First-principles data

crystal	theory	remark	charge-neutral formation energy from face-centered cubic gold and body-centered cubic molybdenum [eV]
Au_Mo in free-standing monolayer 2H-MoS2	r2SCAN+rVV10	not checked against measurements	7.09